Simulation summary

Crystal & Case & Method & Remark & Oxygen-17 quadrupolar coupling C_Q [MHz] \\
\hline
amorphous InGaZnO4 & O atom (bonded to 2 In and 1 Zn; 3.01 Å from the defect) at an O vacancy (charge +2; the missing O was bonded to 1 In, 1 Ga and 1 Zn; nearest metals In at 2.1 Å, Ga at 2.3 Å, Zn at 2.4 Å, In at 3.0 Å and In at 3.4 Å) & HSE06 on r2SCAN geometries & such values missed their lab check; a learned potential made the glass & 4.97 \\